Calculated properties

amorphous InGaZnO4, O atom (bonded to 1 In, 2 Ga and 1 Zn; 3.04 Å from the defect) at interstitial H (charge -1; as a hydroxyl; nearest metals Zn at 2.5 Å, Zn at 2.6 Å, In at 2.6 Å, In at 2.8 Å and Ga at 2.9 Å) | LAK on r²SCAN geometries (remark: such values missed their lab check; a learned potential made the glass; metals trap two of the electrons, and in HSE06 such forms are almost never as stable as charge +1; includes a lasting rearrangement of the glass) | ¹⁷O QCC (C_Q): 2.76 MHz